At the LAK level, a two-dimensional crystal of ordered GeSe0.5S0.5 (remark: doubtful: it includes the strain energy of another functional's geometry) shows a ΔE_mix vs. isostructural 2D GeSe and 2D GeS of 9.563 meV per atom.

According to HSEsol, a sheet of Ge4Se3S (remark: doubtful: it includes the strain energy of another functional's geometry) has a ΔE_mix vs. isostructural 2D GeSe and 2D GeS of 4.070 meV per atom.